Task: estimate the r2SCAN result for O3-LiFeO2.
Answer: r2SCAN saturation magnetization μ_0M_s 0.00 T

Task: estimate the r2SCAN result for KMnAs (P4/nmm, #129).
Answer: r2SCAN saturation magnetization μ_0M_s 0.00 T

Q: What does r2SCAN give for AcMnGe (I4_1md, #109)?
A: The r2SCAN saturation magnetization μ_0M_s is 0.00 T.

Q: What does r2SCAN give for LiNbO3-type LiOsO3 (R3c, #161)?
A: The r2SCAN saturation magnetization μ_0M_s is 0.00 T.

Q: What does r2SCAN give for NaRuCl6 (R-3m)?
A: The r2SCAN saturation magnetization μ_0M_s is 0.00 T.

Q: What does r2SCAN give for MnVF4 (Cmmm, #65)?
A: The r2SCAN saturation magnetization μ_0M_s is 0.30 T.

Task: estimate the r2SCAN result for BaMgMnBi2 (P4/nmm).
Answer: r2SCAN saturation magnetization μ_0M_s 0.00 T

Q: What does r2SCAN give for CsCoFeO4 (P312, #149)?
A: The r2SCAN saturation magnetization μ_0M_s is 0.00 T.

Q: What does r2SCAN give for LaMnTl (P4/nmm)?
A: The r2SCAN saturation magnetization μ_0M_s is 0.00 T.

Task: estimate the r2SCAN result for MnTiO3-I.
Answer: r2SCAN saturation magnetization μ_0M_s 0.00 T

Q: What does r2SCAN give for RbFeF4 (P4/mmm)?
A: The r2SCAN saturation magnetization μ_0M_s is 0.00 T.

Task: estimate the r2SCAN result for Pb2FeIF6 (P321, #150).
Answer: r2SCAN saturation magnetization μ_0M_s 0.00 T

Q: What does r2SCAN give for KAu2CrF6 (P-31m)?
A: The r2SCAN saturation magnetization μ_0M_s is 0.00 T.

Task: estimate the r2SCAN result for Tl2InCrF6 (Fm-3m).
Answer: r2SCAN saturation magnetization μ_0M_s 0.00 T

Q: What does r2SCAN give for CrWF6 (C2/m)?
A: The r2SCAN saturation magnetization μ_0M_s is 0.00 T.

Task: estimate the r2SCAN result for Zn2GaCr3Se8 (R-3m).
Answer: r2SCAN saturation magnetization μ_0M_s 0.00 T

Task: estimate the r2SCAN result for rosiaite-type MnSb2O6.
Answer: r2SCAN saturation magnetization μ_0M_s 0.00 T

Q: What does r2SCAN give for TlCrF4 (P4/mbm, #127)?
A: The r2SCAN saturation magnetization μ_0M_s is 0.00 T.

Task: estimate the r2SCAN result for ReMnSi (P-62m).
Answer: r2SCAN saturation magnetization μ_0M_s 0.00 T

Task: estimate the r2SCAN result for Fe2PoO5 (P4/mmm, #123).
Answer: r2SCAN saturation magnetization μ_0M_s 0.00 T

Q: What does r2SCAN give for NaTl3VCl6 (R-3m)?
A: The r2SCAN saturation magnetization μ_0M_s is 0.00 T.

Task: estimate the r2SCAN result for FeOsCl8 (Cmcm, #63).
Answer: r2SCAN saturation magnetization μ_0M_s 0.00 T

Task: estimate the r2SCAN result for RbMnCl3 (P63/mmc).
Answer: r2SCAN saturation magnetization μ_0M_s 0.00 T

Task: estimate the r2SCAN result for Rb2ReBr6 (P-3m1, #164).
Answer: r2SCAN saturation magnetization μ_0M_s 0.00 T

Task: estimate the r2SCAN result for Fe2GaIrO6 (R3, #146).
Answer: r2SCAN saturation magnetization μ_0M_s 0.00 T

Q: What does r2SCAN give for LaMnSi (P4/nmm, #129)?
A: The r2SCAN saturation magnetization μ_0M_s is 0.00 T.

Task: estimate the r2SCAN result for MnReCl6 (P-31m, #162).
Answer: r2SCAN saturation magnetization μ_0M_s 0.00 T

Q: What does r2SCAN give for K2LiCrCl6 (P-3m1, #164)?
A: The r2SCAN saturation magnetization μ_0M_s is 0.00 T.

Task: estimate the r2SCAN result for MnTcCl6 (P312).
Answer: r2SCAN saturation magnetization μ_0M_s 0.00 T

Task: estimate the r2SCAN result for CrWCl6 (P-31m, #162).
Answer: r2SCAN saturation magnetization μ_0M_s 0.00 T

Q: What does r2SCAN give for Ba2FeOsO6 (Fm-3m, #225)?
A: The r2SCAN saturation magnetization μ_0M_s is 0.00 T.

Q: What does r2SCAN give for allabogdanite (Fe2P) (Pnma)?
A: The r2SCAN saturation magnetization μ_0M_s is 1.07 T.